Calculated properties

According to r2SCAN+rVV10, CsPbInSe3 (space group Cmcm) has a mean atoms-in-molecules (AIM) basin volume for Cs of 39.6 Å³, a mean atoms-in-molecules (AIM) basin volume for Pb of 25.3 Å³, a mean atoms-in-molecules (AIM) basin volume for In of 20.3 Å³ and a mean atoms-in-molecules (AIM) basin volume for Se of 39.5 Å³.

At the r2SCAN level, Cu2Au4AlSn (space group R-3m) shows a mean atoms-in-molecules (AIM) basin volume for Cu of 11.8 Å³, a mean atoms-in-molecules (AIM) basin volume for Au of 21.1 Å³, a mean atoms-in-molecules (AIM) basin volume for Al of 6.1 Å³ and a mean atoms-in-molecules (AIM) basin volume for Sn of 17.4 Å³.

At the r2SCAN+rVV10 level, Rb3La2YTe6 (space group C2/m) shows a mean atoms-in-molecules (AIM) basin volume for Rb of 30.1 Å³, a mean atoms-in-molecules (AIM) basin volume for La of 23.8 Å³, a mean atoms-in-molecules (AIM) basin volume for Y of 17.0 Å³ and a mean atoms-in-molecules (AIM) basin volume for Te of 52.7 Å³.

According to r2SCAN+rVV10, BaSe3 (space group P2_12_12) has a mean atoms-in-molecules (AIM) basin volume for Ba of 27.4 Å³ and a mean atoms-in-molecules (AIM) basin volume for Se of 31.0 Å³.

At the r2SCAN level, HfAu2Zn (space group P4/mmm) shows a mean atoms-in-molecules (AIM) basin volume for Hf of 14.0 Å³, a mean atoms-in-molecules (AIM) basin volume for Au of 21.8 Å³ and a mean atoms-in-molecules (AIM) basin volume for Zn of 11.9 Å³.

At the r2SCAN level, Sr3Ag8Zn3 (space group C2/m) shows a mean atoms-in-molecules (AIM) basin volume for Sr of 19.1 Å³, a mean atoms-in-molecules (AIM) basin volume for Ag of 23.9 Å³ and a mean atoms-in-molecules (AIM) basin volume for Zn of 18.8 Å³.

According to r2SCAN, NiRhP (space group P4/nmm) has a mean atoms-in-molecules (AIM) basin volume for Ni of 9.3 Å³, a mean atoms-in-molecules (AIM) basin volume for Rh of 14.1 Å³ and a mean atoms-in-molecules (AIM) basin volume for P of 12.1 Å³.

At the r2SCAN level, Y2NiPt (space group Amm2) shows a mean atoms-in-molecules (AIM) basin volume for Y of 16.1 Å³, a mean atoms-in-molecules (AIM) basin volume for Ni of 23.1 Å³ and a mean atoms-in-molecules (AIM) basin volume for Pt of 29.7 Å³.

According to r2SCAN, KCe(CO3)(PO4) (space group P2_1) has a mean atoms-in-molecules (AIM) basin volume for K of 20.6 Å³, a mean atoms-in-molecules (AIM) basin volume for Ce of 15.9 Å³, a mean atoms-in-molecules (AIM) basin volume for C of 3.6 Å³, a mean atoms-in-molecules (AIM) basin volume for P of 2.7 Å³ and a mean atoms-in-molecules (AIM) basin volume for O of 16.2 Å³.

According to r2SCAN, Cu4AgAu (space group F-43m) has a mean atoms-in-molecules (AIM) basin volume for Cu of 11.5 Å³, a mean atoms-in-molecules (AIM) basin volume for Ag of 15.9 Å³ and a mean atoms-in-molecules (AIM) basin volume for Au of 19.2 Å³.

At the r2SCAN level, BaZn2Ga (space group R-3m) shows a mean atoms-in-molecules (AIM) basin volume for Ba of 30.9 Å³, a mean atoms-in-molecules (AIM) basin volume for Zn of 21.6 Å³ and a mean atoms-in-molecules (AIM) basin volume for Ga of 24.3 Å³.

According to r2SCAN+rVV10, RbAgZn2Cl6 (space group C2/c) has a mean atoms-in-molecules (AIM) basin volume for Rb of 27.9 Å³, a mean atoms-in-molecules (AIM) basin volume for Ag of 23.7 Å³, a mean atoms-in-molecules (AIM) basin volume for Zn of 12.6 Å³ and a mean atoms-in-molecules (AIM) basin volume for Cl of 31.8 Å³.

According to r2SCAN+rVV10, CaSe4Br6 (space group P-1) has a mean atoms-in-molecules (AIM) basin volume for Ca of 14.0 Å³, a mean atoms-in-molecules (AIM) basin volume for Se of 23.0 Å³ and a mean atoms-in-molecules (AIM) basin volume for Br of 36.8 Å³.

At the r2SCAN level, AlTi3N2 MAX phase shows a mean atoms-in-molecules (AIM) basin volume for Al of 20.6 Å³, a mean atoms-in-molecules (AIM) basin volume for Ti of 9.4 Å³ and a mean atoms-in-molecules (AIM) basin volume for N of 11.2 Å³.

According to r2SCAN+rVV10, RaPb2As2 (space group R-3m) has a mean atoms-in-molecules (AIM) basin volume for Ra of 31.9 Å³, a mean atoms-in-molecules (AIM) basin volume for Pb of 31.5 Å³ and a mean atoms-in-molecules (AIM) basin volume for As of 34.2 Å³.

According to r2SCAN, Ca2Ir4GeAs3 (space group P-4m2) has a mean atoms-in-molecules (AIM) basin volume for Ca of 13.0 Å³, a mean atoms-in-molecules (AIM) basin volume for Ir of 21.8 Å³, a mean atoms-in-molecules (AIM) basin volume for Ge of 14.5 Å³ and a mean atoms-in-molecules (AIM) basin volume for As of 17.0 Å³.